Calculated properties

Within r²SCAN+U, Ni2Mn3Ti(PO4)6 (space group P1) is found to have a formation energy of -2.3 eV per atom. Ba2SrCaS4 (space group P2/m) was studied in r²SCAN+rVV10, where its formation energy equals -2.4 eV per atom. LaZr2Pd9 (space group P4/mmm) was studied in DFT (r2SCAN), where its formation energy equals -0.8 eV per atom. Within DFT (r2SCAN), Ca2La6CoRu (space group Fm-3m) is found to have a formation energy of -0.1 eV per atom. InGa2Sn (space group Pmmn) was studied in DFT (r2SCAN), where its formation energy equals 0.1 eV per atom. Li2Mg5H12 (space group C2/m) was studied in DFT (r2SCAN), where its formation energy equals -0.2 eV per atom. Within DFT (r2SCAN), YCo2BP (space group I4mm) is found to have a formation energy of -0.8 eV per atom. ScZrRuRh (space group P4mm) was studied in DFT (r2SCAN), where its formation energy equals -0.9 eV per atom.